Within r2SCAN, Pd$_3$In intermetallic in Pm$\bar{3}$m, cubic (biaxial ε$_∥$ = -1.5%, (111) plane) (remark: without LO-TO splitting) is found to have a highest phonon wavenumber at q = 0 (without LO–TO splitting) of 209 cm^-1.
the tungsten phosphide W$_2$P$_3$ in P6$_3$/mmc, hexagonal was studied in optPBE-vdW (remark: without LO-TO splitting), where its highest phonon wavenumber at q = 0 (without LO–TO splitting) equals 380 cm^-1.
AgCNTe in Pnnm, orthorhombic was studied in PBEsol (remark: without LO-TO splitting), where its highest phonon wavenumber at q = 0 (without LO–TO splitting) equals 2164 cm^-1.
Within HSE06, Pb$_3$ZnSeTe$_3$ in Amm2, orthorhombic (remark: without LO-TO splitting) is found to have a highest phonon wavenumber at q = 0 (without LO–TO splitting) of 150 cm^-1.
Within PBEsol, the francium thallium niobium sulfide FrTl$_2$NbS$_4$ in I$\bar{4}$2m, tetragonal (remark: without LO-TO splitting) is found to have a highest phonon wavenumber at q = 0 (without LO–TO splitting) of 421 cm^-1.
Within PET-OMAD-S (machine-learned potential), Sc2S3 in Immm (on the lattice of Sc2Se3) (remark: without LO-TO splitting) is found to have a highest phonon wavenumber at q = 0 (without LO–TO splitting) of 296 cm^-1.
TaMoAsP in Imm2, orthorhombic was studied in PET-OMat-S (machine-learned potential) (remark: without LO-TO splitting), where its highest phonon wavenumber at q = 0 (without LO–TO splitting) equals 367 cm^-1.
KHBr$_2$ in R$\bar{3}$m, rhombohedral (-2.4% [1$\bar{1}$00] uniaxial strain) was studied in HSE06 (remark: doubtful: the cell may not be fully relaxed; without LO-TO splitting), where its highest phonon wavenumber at q = 0 (without LO–TO splitting) equals 713 cm^-1.
Ta5V in Cmmm was studied in HISS (remark: without LO-TO splitting), where its highest phonon wavenumber at q = 0 (without LO–TO splitting) equals 250 cm^-1.
Within r²SCAN+D3(BJ)-ATM, the bismuth gallium oxide BiGaO$_3$ in Cm, monoclinic (pressurized to 6 GPa) (remark: without LO-TO splitting) is found to have a highest phonon wavenumber at q = 0 (without LO–TO splitting) of 682 cm^-1.
Within PBEsol, Zn$_2$SeTe in P3m1, trigonal (remark: without LO-TO splitting) is found to have a highest phonon wavenumber at q = 0 (without LO–TO splitting) of 212 cm^-1.
Within LDA, the calcium ruthenium platinum silicide CaRuPtSi$_2$ in I$\bar{4}$m2, tetragonal (remark: without LO-TO splitting) is found to have a highest phonon wavenumber at q = 0 (without LO–TO splitting) of 464 cm^-1.
Within r2SCAN, InGa3P2As2 in Pm (remark: without LO-TO splitting) is found to have a highest phonon wavenumber at q = 0 (without LO–TO splitting) of 350 cm^-1.
Within HSE06, BaMgZrSe4 in P4/nbm (+0.8% biaxial strain in the (001) plane) (remark: without LO-TO splitting) is found to have a highest phonon wavenumber at q = 0 (without LO–TO splitting) of 338 cm^-1.
Within PBEsol, HfAuIn in F-43m (remark: without LO-TO splitting) is found to have a highest phonon wavenumber at q = 0 (without LO–TO splitting) of 161 cm^-1.
Si$_2$GeSn in P3m1, trigonal was studied in LDA (remark: without LO-TO splitting), where its highest phonon wavenumber at q = 0 (without LO–TO splitting) equals 458 cm^-1.